DFT results

the reaction AlHF* → AlH* + F* on Ru(0001)
functional: RPBE//rev-vdW-DF2
remark: this method puts whole depositions too far uphill
reaction energy (each species adsorbed separately): 2.03 eV

Langmuir–Hinshelwood step EtCp_ad + O_ad → cyclo[C(CH$_{2}$CH$_{2}$)CHCHCHCH]_ad + OH_ad on Mo(110)
functional: optB88-vdW//rev-vdW-DF2
remark: not checked against measurements
reaction energy (each species adsorbed separately): 0.64 eV

H loss from cyclo[C(CH$_{2}$CH$_{3}$)(SiH)CHCHCHCH]* to the surface, giving cyclo[C(CH$_{2}$CH$_{3}$)(Si)CHCHCHCH]* + H*, on Ni/Si-terminated NiSi(111)
functional: rev-vdW-DF2
remark: not checked against measurements; the surface itself rearranges
reaction energy (each species adsorbed separately): -0.49 eV

clean Si(001)-2×1 terminated by a monolayer of Sb, reaction Sn (adatom) + Sb (top layer) → Sn (top layer) + Sb (adatom) (an adatom's exchange into the top layer), periodic surface cell, 2.36 nm²
functional: RPBE//r2SCAN+rVV10
remark: not checked against measurements; the path was followed in a higher electronic state
reaction energy: 0.67 eV

TiN(111) terminated by a full O overlayer where the next N plane would sit, with one H per three O, reaction O-H* + MoO2Br2 → O-MoOBr2(OH)*, simulation cell cross-section 0.93 nm²
functional: r2SCAN+rVV10
remark: not checked against measurements
reaction energy (from the separated reactants to the adsorbed products): -1.49 eV

surface reaction CHNH_ads → CNH_ads + H_ads on IrAl(110), Al/Ir termination
functional: optB88-vdW//rev-vdW-DF2
remark: not checked against measurements
reaction energy (each species adsorbed separately): -0.20 eV

reaction Ni(CH3N(CH3)CHCH(CH3)O)(dmap)* → Ni(dmap)* + CH3N(CH3)CHCH(CH3)O* on Si-terminated NiSi2(111), dmap: 1-dimethylamino-2-propoxide
functional: r2SCAN+rVV10//rev-vdW-DF2
remark: this method puts whole depositions too far uphill
reaction energy (each species adsorbed separately): -1.20 eV

H elimination from adsorbed cyclo[CH(SiH$_{3}$)CHCHCHCH] to adsorbed cyclo[CH(SiH$_{2}$)CHCHCHCH] plus adsorbed H on the Si-terminated Mo$_{3}$Si(110) surface
functional: r2SCAN+rVV10//rev-vdW-DF2
remark: not checked against measurements
reaction energy (each species adsorbed separately): 0.20 eV

dissociation of adsorbed CH$_{2}$CC into adsorbed CHCC and an adsorbed H atom on Si-terminated PtSi(011) (axes b < a < c)
functional: RPBE//rev-vdW-DF2
remark: not checked against measurements
reaction energy (each species adsorbed separately): 0.77 eV

amorphous SiO2 with 4.1 OH per nm², reaction O-H* + (O)2TaCl3* → (O)3TaCl2* + HCl (later ligand exchange; following O-H* + TaCl5 → O-TaCl4* + HCl and then O-H* + O-TaCl4* → (O)2TaCl3* + HCl; the grafted Ta is bonded to two O of the surface), 1.45 nm² cell
functional: ωB97M-V//r2SCAN+rVV10
remark: not checked against measurements; may be largely strain; one patch of a glass that a learned potential made
reaction energy (to the separated products): 0.89 eV
reaction energy (to the adsorbed products, before desorption): 0.62 eV
desorption energy of the gaseous product: 0.27 eV

bare (111) face of copper, reaction iPrOH → C3H7O* + H* (by C-H scission; iPrOH = isopropanol), simulation cell cross-section 0.88 nm²
functional: rev-vdW-DF2//r2SCAN+rVV10
remark: not checked against measurements
reaction energy (from the separated reactants to the adsorbed products, with the surface annealed): 0.47 eV

surface reaction AlH$_{2}$F_ads → AlHF_ads + H_ads on NiAl(110), Al/Ni termination
functional: RPBE//rev-vdW-DF2
remark: this method puts whole depositions too far uphill
reaction energy (each species adsorbed separately): -0.22 eV

H-covered 4H-SiC(0001) with bilayer steps, apart from the reacting sites, reaction H(g) + SiH3* → SiH2* + H2(g) (abstraction by a radical) at a surface C atom at a step's edge, neighbouring C site occupied by H, cell area 2.62 nm²
functional: RPBE//r2SCAN+rVV10
remark: not checked against measurements
reaction energy (from the separated reactants to the separated products): -0.85 eV
reaction energy (from the separated reactants to the adsorbed products, before desorption): -0.85 eV
desorption energy of the gaseous product: 0.00 eV

amorphous WO$_{3}$ with 4.1 OH/nm² (model of the native oxide on W), reaction O-H* + HfCp(NMe2)3 → O-Hf(C5H5)(NMe2)2* + HNMe2 (HfCp(NMe2)3 = (cyclopentadienyl)tris(dimethylamido)hafnium), simulation cell cross-section 1.46 nm²
functional: optB88-vdW//r2SCAN+rVV10
remark: not checked against measurements; one patch of a glass that a learned potential made
reaction energy (from the separated reactants to the adsorbed products): -2.49 eV
reaction energy (from the separated reactants to the separated products): -1.57 eV
desorption energy of the gaseous product: 0.92 eV

the reaction cyclo[C(CH2CH3)CH2CH2CHCH]* → EtCpH* + H* on Rh(211), EtCpH: 1-ethylcyclopentadiene
functional: RPBE//rev-vdW-DF2
remark: not checked against measurements
reaction energy (each species adsorbed separately): -0.36 eV

porous OSG (SiCOH) network of composition Si$_{27}$C$_{18}$O$_{45}$H$_{54}$ with three Si atoms for every two methyl groups, reaction Si-O + H2O → Si-OH + H-O of one molecule with one Si-O bond, for one representative 1.62 Å Si–O bond, attacked Si coordinated by 3 O and 1 C, leaving O by 2 Si, Si–O–Si angle 141°
functional: PBE0-D3(BJ) on r2SCAN+rVV10 geometries
remark: the same calculation in r2SCAN+rVV10 missed its lab check on reaction energies; the glass is a bond-switching model
reaction energy (from the free gas and the empty glass, negative if favourable): 0.23 eV

elementary step hfac* → CF$_{3}$C(O)CC(CF$_{3}$)O* + H* over Ir(111), hfac: hexafluoroacetylacetonate
functional: optB88-vdW//rev-vdW-DF2
remark: not checked against measurements
reaction energy (each species adsorbed separately): -0.10 eV

the reaction C2H5* → C2H4* + H* on Si-terminated tetragonal MoSi2(112)
functional: RPBE//rev-vdW-DF2
remark: not checked against measurements
reaction energy (each species adsorbed separately): 0.48 eV

Si(001)-(2×1):H with one Ge atom at the nearest non-bonded equivalent top-layer site to the reaction site, reaction H* + H* → H2(g) (recombinative desorption) at neighbouring atoms of two dimers in one row (Si-H and Si-H), periodic surface cell, 2.36 nm²
functional: ωB97M-V//r2SCAN+rVV10
remark: not checked against measurements
reaction energy (to the separated products): 2.71 eV
reaction energy (to the adsorbed products, before desorption): 2.66 eV
desorption energy of the gaseous product: 0.05 eV

a-HfO$_{2}$ with a surface OH coverage of 6.7 per nm², reaction SiMe3Cl → SiMe3* + Cl* (SiMe3Cl = chlorotrimethylsilane), simulation cell cross-section 1.19 nm²
functional: r2SCAN+rVV10
remark: not checked against measurements; one patch of a glass that a learned potential made
reaction energy (from the separated reactants to the adsorbed products, with the surface annealed): -1.61 eV

chlorine-passivated silicon (001) 2×1 surface at +3.0% strain parallel to the surface, reaction Sn (second layer) + Si (top layer) → Sn (top layer) + Si (second layer) (direct exchange between the top two layers; the two bonded atoms swap places directly, with no adatom or vacancy to help), periodic surface cell, 2.51 nm²
functional: RPBE//r2SCAN+rVV10
remark: not checked against measurements
reaction energy: 0.02 eV

bare (110) face of tungsten, reaction [C8H20NSi]* + HfCl4 → Cl* + [C8H20NSi]HfCl3* at a full inhibitor layer of butyl(dimethylamino)dimethylsilane (bound by SiMe2(nBu)(NMe2) → SiC8H20N* + ½ H2; 2.0 per nm²), simulation cell cross-section 1.48 nm²
functional: r2SCAN+rVV10
remark: not checked against measurements
reaction energy (from the separated reactants to the adsorbed products): 0.38 eV

amorphous TiO2 with 4.1 OH per nm², reaction Ru(tmm)(CO)3 → Ru(tmm)(CO)2* + CO (Ru(tmm)(CO)3 = tricarbonyl(trimethylenemethane)ruthenium) at a full inhibitor layer of 3-hexyne (bound by hexyne + H* → C6H11*; 2.7 per nm²), 1.46 nm² cell
functional: rev-vdW-DF2//r2SCAN+rVV10
remark: not checked against measurements; one patch of a glass that a learned potential made
reaction energy (from the separated reactants to the adsorbed products): 1.95 eV
reaction energy (from the separated reactants to the separated products): 2.16 eV

TiH(CH$_{3}$)Cl$_{2}$(a) + H(a) → Ti(CH$_{3}$)Cl$_{2}$(a) + H$_{2}$(a) on Al$_{3}$Ti(110) (Al-terminated)
functional: RPBE//rev-vdW-DF2
remark: this method puts whole depositions too far uphill
reaction energy (each species adsorbed separately): 0.39 eV